DFT results

one added water molecule (whole or as two hydroxyls) in amorphous In-Ga-Zn oxide (In:Ga:Zn = 2:1:2), Fermi level at the conduction band minimum, against water vapour by DD-PBE0 (remark: a learned potential made the glass; not checked against measurements, and a related check on crystals missed; without dispersion) → standard deviation over near-void sites of the q = 0 formation energy, incorporated as two hydroxyl groups 0.32 eV
interstitial N₂ in amorphous Ga-Zn-O (Ga:Zn = 1:1), Fermi level at the conduction band minimum, against N2 gas by HISS (remark: a learned potential made the glass; not checked against measurements; without dispersion) → standard deviation of the energy of formation at charge 0 across sites neighbouring voids 0.30 eV